hexagonal Zn6Mg6Ca (space group P6/mmm, #191), (10-11)-oriented surface, 8.4-Å-thick slab by DFT (r2SCAN) -> work function 3.86 eV
orthorhombic VBaN3 (space group Cmcm, #63) by DFT-PBEsol -> volume 15.2 Å³ per atom
tetragonal Au18Mn2TaHf3 (space group I4mm, #107) by DFT (r2SCAN) -> density 16.87 g/cm³, mean distance to the nearest neighbour 2.907 Å, lattice constant a 5.909 Å, lattice constant c 24.65 Å, mean distance from Hf to its 12 nearest neighbours 2.946 Å, mean distance from Ta to its 12 nearest neighbours 2.929 Å
tetragonal NiPt2Fe (space group P4mm, #99) by DFT (r2SCAN) -> lattice constant a 2.745 Å, lattice constant c 7.143 Å
trigonal HgScCsF6 (space group P312, #149), neutral Kr interstitial defect, 27-atom supercell, elemental reference states by DFT (LDA) (remark: doubtful: it includes the strain energy of another functional's geometry) -> formation energy 0.63 eV
orthorhombic SnAl2Sr3Ge (space group Imm2, #44) by DFT (r2SCAN) -> volume 30.1 Å³ per atom
hexagonal Cu2Mg (space group P6_3/mmc, #194), Mn dopant on a Mg site, on 1 of 12 sublattice sites by r2SCAN+rVV10 -> substitution energy 0.33 eV
tetragonal Al3IrFe2 (space group P4/mmm, #123), (110)-oriented surface, 8.2-Å-thick slab by DFT (r2SCAN) -> density of states within about 0.2 eV of the Fermi level 0.521 states/eV per atom, spin polarisation near the Fermi level -28.71 %, largest spin moment on one atom 2.788 μB